Simulation summary

BaSe4W (I41/amd), under biaxial strain of -1% in the (001) plane / PBEsol (remark: doubtful) / orientationally averaged electronic relative permittivity εr,∞ 6.114 / polarization-averaged long-wavelength refractive index 2.473
AgSr4 (Pm-3m) / HSE06 / longitudinal acoustic velocity (polycrystalline average) 3.007 km/s / S-wave velocity of the polycrystalline material 1.714 km/s / Debye temperature from elastic constants 153.0 K
NSnZr2 (R-3m) / PET-MAD-S 1.6 (machine-learned potential) / lowest Γ-point phonon frequency excluding acoustic modes (imaginary reported as negative) 77.76 cm⁻¹
GaPSc2 (R-3m) / PBEsol / formation energy from the elements -0.99 eV/atom
Sb3SiV2 (P-4m2), cell parameters taken from Ti2SiSb3 / MS2 / mean density of states in a window of roughly ±0.2 eV centred on EF 0.476 states/eV per atom
CaHgSe2 (R-3m) / AM05 / mean atomic volume 24.6 Å^3/atom
In3V2 (C2/m) / r2SCAN / lowest Γ-point phonon frequency excluding acoustic modes (imaginary reported as negative) 70.72 cm⁻¹
CuTa2 (I4/mcm) / HSE12 / calculated bandgap energy 0.00 eV
CGe (R-3m), under biaxial strain of -0.5% in the (0001) plane / PBEsol+D3(BJ) / calculated direct gap Eg,dir 1.849 eV
Mg2NbO3 (C2/m) / PBEsol (remark: doubtful: it relaxed to a cell whose proportions differ from the given one's by over 8%) / formation energy from the elements -2.19 eV/atom
NaZnCl3 (Cmc21) / rVV10 / reciprocal of the direction-averaged inverse hole effective mass 1.430 mₑ / Hill shear modulus 6.22 GPa / modulus of elasticity (Hill average) 16.85 GPa / νH 0.353
Al2GaN2P (Cm), under biaxial strain of -1.2% in the (100) plane / PBEsol / calculated bandgap energy 0.00 eV
Mo5W2Zr (I4/mmm) / PET-OMat-S (machine-learned potential) (remark: without LO-TO splitting) / top zone-centre optical mode 256 cm⁻¹
CsPbTlCl6 (P312), +2% biaxial strain in the (11-20) plane, other dimensions held / mBEEF / E_strained − E_unstrained 1.783 meV atom⁻¹ / mean in-plane normal stress in the tension-positive convention 0.520 GPa
AlInScSn (Pmmm) / HSE06 / Debye temperature from elastic constants 252.1 K
chalcopyrite As2SnZn, +1% biaxial strain in (001), no Poisson relaxation / PET-MAD-S 1.6 (machine-learned potential) / E_strained − E_unstrained 1.915 meV atom⁻¹ / mean in-plane normal stress in the tension-positive convention 1.208 GPa